Computed values

o-HfO$_{2}$(100) on a-Al$_{2}$O$_{3}$, Hf atom (bonded to 7 O at 2.03 to 2.28 Å; 6.4 Å into the orthorhombic HfO2 from the interface) in a stack | HSE06 (remark: one small model of the interface) | intrinsic-atomic-orbital (IAO) charge of Hf (ground state): 1.56 e
an isolated pair of neutral B and Te atoms, lowest electronic state found, classical scattering by the repulsive part of the potential, by centre-of-mass energy | scalar-relativistic MP2 (remark: not checked against measurements) | momentum-transfer cross section (at 100 eV): 2.79 Å² | momentum-transfer cross section (at 300 eV): 1.54 Å² | momentum-transfer cross section (at 1000 eV): 0.709 Å² | momentum-transfer cross section (at 3000 eV): 0.298 Å²
ZnInGaO$_{4}$ in No. 160, Mg substituting for Ga, ordered model, charge -1, no free-carrier scattering, 1e20 defects/cm³, averaged over directions | r²SCAN + T-matrix and Boltzmann transport (remark: this method missed its lab check on dopants that give free carriers; the defect's scattering is probably a little low; the real, disordered material conducts heat much less well; probably a little high, from the phonon mesh) | reduction of the lattice thermal conductivity at 300 K: 4.1 % | added thermal resistivity at 300 K: 1.7 m K/kW
(Ca, Ti) co-doped layered hexagonal GaN with 12.5% Ca and 12.5% Ti on the cation sites, layers held flat, stress-free, one quasi-random Ga36Ca6Ti6N48 cell | PBEsol (remark: the same calculation in HSE06 missed its lab check) | calculated band gap (counting any defect levels): 1.33 eV
polycrystalline C11b WSi2 interconnect line with no liner, trench twice as deep as wide, 295 K, diffuse walls, grains as long as the conductor is wide | LAK + a Boltzmann-Landauer line model (remark: not checked against measurements; some of the line model's inputs missed their lab checks; the grain boundaries' resistance may depend on the cell; the grain boundaries' resistance may not be converged; another form of a grain boundary would change it) | resistance per length (8 nm wide trench): 23200 Ω/μm | resistance per length (10 nm wide trench): 12000 Ω/μm | resistance per length (15 nm wide trench): 3630 Ω/μm | resistance per length (20 nm wide trench): 1560 Ω/μm | resistance per length (50 nm wide trench): 113 Ω/μm
amorphous SiO$_{2}$ bearing 4.1 OH groups per square nanometer, C atom (in a molecule with no bond to the surface; bonded to 3 H and O) of intact adsorbed Hf(MeCp)2Me(OMe), coverage 0.69 per nm² | HSE06 ΔSCF on r²SCAN+rVV10 geometries (remark: not checked against measurements; one small patch, and a learned potential made the glass; the surface is metastable, as it has a lower form) | core-level C 1s binding-energy shift (relative to C bonded to 3 H and O in gaseous Hf(MeCp)2Me(OMe)): 0.12 eV
isolated neutral O–S atom pair, lowest electronic state found, relative to the separate atoms | scalar-relativistic Hartree-Fock (remark: not checked against measurements) | interaction energy (0.1 Å apart): 9603.8 eV | interaction energy (0.125 Å apart): 6750.6 eV | interaction energy (0.15 Å apart): 4997.6 eV | interaction energy (0.2 Å apart): 2999.0 eV | interaction energy (0.25 Å apart): 1910.3 eV | interaction energy (0.3 Å apart): 1264.9 eV
PtSi in No. 62, vacancies created by randomly removing Pt atoms, 6.0 per 100 lattice sites, or 12% of the Pt sites | r²SCAN on PBEsol geometries (remark: the perfect host distorts too) | rough share of the projected density of states at the Fermi level (on Si): 27 % | rough share of the projected density of states at the Fermi level (on Pt): 73 %
Si, vanadium in an interstitial position, charge +2, spin 3/2, about Td symmetry, nucleus: Si with 4 Si at 2.35 to 2.36 Å, 6.09 Å from the atom with the most spin, mean of 24 alike | HSE06 | net spin on the atom (in its Voronoi cell): 0.002 electrons | net p spin on the atom (in its PAW sphere): 0.001 electrons
amorphous phase of In-Ga-Zn-O with 2:1:2 cation stoichiometry, Zn atom (bonded to 4 O; 1.78 Å from the defect) at an O vacancy (charge +2; the missing O was bonded to 2 In and 2 Zn; nearest metals Zn at 1.8 Å, In at 2.3 Å, Zn at 2.9 Å, In at 2.9 Å and Zn at 3.2 Å) | HSE06 on r²SCAN geometries (remark: such values missed their lab check; a learned potential made the glass) | quadrupole coupling C_Q of ⁶⁷Zn: 30.2 MHz
isolated neutral Ti–Y atom pair, lowest electronic state found, relative to the separate atoms | scalar-relativistic PBE0 (remark: not checked against measurements) | interaction energy (2 Å apart): -0.180 eV | interaction energy (2.2 Å apart): -0.700 eV
bixbyite Sc$_{2}$O$_{3}$, Cu substituting for Sc, on the 8a site with 6 O neighbours at a mean 2.12 Å | DD-RSH-CAM (remark: this method missed its lab check on levels) | zero phonon line (electron capture at charge 0): 5.14 eV | relaxation energy (electron capture at charge 0): 1.48 eV | mean phonon energy (electron capture at charge 0): 70 meV | lower bound on the Huang Rhys factor (electron capture at charge 0): 21.1 | classical barrier to nonradiative capture (electron capture at charge 0): 2.26 eV | emission peak if radiative (electron capture at charge 0): 3.66 eV
aqueous cleavage of the Si-N bond of Si(NH2)3-N(SiH3)2 (a cluster model of silicon nitride) by acetic acid, 3 further explicit waters, etchant at 1 mol/L, associative path | LC-ωPBE-D3(BJ)/SMD//B3LYP-D4 (remark: this method missed its lab check; the change with temperature is unreliable; probably overstates the barrier, as another protonated group would leave first; ωB97M-V's Si-N barriers are far below those from measured etch rates) | log10 of the Eyring rate per bond in s⁻¹ (80 °C, 1 mol/L of etchant): -3.8
germanium (space group Fd-3m) substitutionally doped with boron to 2.0×10²⁰ atoms/cm³ (0.463 atomic percent), periodic array of neutral dopants, at the undoped r2SCAN lattice, no spin-orbit coupling, conduction band edge taken at L | TASK on r²SCAN geometries (remark: the same calculation in HSE06 missed its lab check) | rise of the absorption edge (undoped host with as many holes in rigid bands): 0.332 eV | optical effective mass (undoped host with as many holes in rigid bands): 0.238 m_e | unscreened plasma energy (undoped host with as many holes in rigid bands): 1.08 eV
decomposition of adsorbed Cu(acac)2 to adsorbed Cu(CH$_{3}$C(O)CHC(CH$_{2}$)O)(acac) and adsorbed atomic hydrogen on Cu(111), acac: acetylacetonate | RPBE//rev-vdW-DF2 | energy of the transition state relative to the gas-phase reactant: 2.47 eV
N vacancy close to the Si(111)/Si$_{3}$N$_{4}$ interface, 2.2 Å into the amorphous Si3N4 from interface 2, at a site bonded to 3 Si | HISS (remark: one site in one model; a metastable level in HSE06; the same calculation in HSE06 missed its lab check) | transition level above valence band of Si (+1/0): 1.25 eV
gas-phase ion-pair formation e⁻ + Sr(allyl) → Sr⁺ + allyl⁻ + e⁻ | B2GP-PLYP-D3(BJ)//ωB97X-D3(BJ) (remark: not checked against measurements) | thermochemical threshold energy at 0 K: 6.74 eV
amorphous Si$_{36}$N$_{22}$C$_{28}$H$_{54}$ (SiCN:H, [H] = 39 at.%), reaction Si-C + NH3 → Si-NH2 + H-C of one molecule with one Si-C bond, at one 1.85 Å bond picked as typical, with the attacked Si bonded to 1 N and 3 C, and the leaving C to 1 H and 3 Si at angles of 104°, 111° and 116° to the bond, in the product | r²SCAN+rVV10 (remark: the glass is a bond-switching model; other bonds change too) | distance from the attacked Si to the leaving C: 2.75 Å | distance from the attacked Si to the molecule's N: 1.81 Å | distance from the molecule's N to the transferred H: 2.55 Å | distance from the leaving C to the transferred H: 1.09 Å
Rh in No. 225, O at a vacancy trap site, vacancies in equilibrium, under 1 bar each of H2O and H2, if no compound forms | RPBE on rescaled r²SCAN geometries (remark: not checked against measurements) | log10 of the solubility in O atoms per host atom (100 °C): -52.8 | log10 of the solubility in O atoms per host atom (400 °C): -29.8 | log10 of the solubility in O atoms per host atom (800 °C): -18.9
splitting of an adsorbed CF species into atomic C and atomic F, both adsorbed on W(110) | optB88-vdW//rev-vdW-DF2 (remark: not checked against measurements) | reaction energy (each species adsorbed separately): -1.34 eV
gas-phase ion-pair formation e⁻ + BH2(OtBu) → BH2⁻ + OtBu⁺ (rearranged) + e⁻ | r²SCAN-D4//ωB97X-D3(BJ) (remark: not checked against measurements; a ground state's spin is unsure) | thermochemical threshold energy at 0 K: 11.15 eV
YAl$_{3}$N$_{4}$ in No. 8, H substituting for N, an ordered alloy, on the 2a site with 2 Al + 2 Y neighbours at a mean 1.99 Å | HSE06 | distance from the H atom to its nearest neighbour, Al (charge +2): 1.79 Å | displacement of the H atom from the lattice site (charge +2): 0.27 Å | distance from the H atom to its nearest neighbour, Al (charge +1): 1.72 Å | displacement of the H atom from the lattice site (charge +1): 0.49 Å | distance from the H atom to its nearest neighbour, Al (charge 0): 1.71 Å | displacement of the H atom from the lattice site (charge 0): 1.42 Å
the aqueous cleavage of the In-Sb bond of In(OH)2(H2O)-SbH2 (a cluster model of InSb) by HBr, 3 further explicit waters, etchant at 1 mol/L, its parts already together, direct path with no adduct | B3LYP-D4/C-PCM (remark: this method missed its lab check; a lower path may exist; the metal has fewer neighbors than in many solids, so may react far more easily than its film; the metal may hold too few waters; ωB97M-V's barriers on metals are below measured ones) | Gibbs energy rise at 25 °C (between the two points that set ωB97M-V's barrier): 143.0 kJ/mol
HfO$_{2}$($\bar{1}$11) (monoclinic, hydroxylated, 2.3 terminal OH nm⁻² + 2.3 bridging OH nm⁻²), surface O atom (bonded to 3 Hf, and to Al of the adsorbate; 1.1 Å below the adsorbate-free surface's top heavy atom) beside intact adsorbed AlCl3, coverage 0.76 per nm² | r²SCAN on r²SCAN+rVV10 geometries | Bader charge of O (ground state): -1.46 e | Bader charge of O (with the core hole, counting its charge): -0.88 e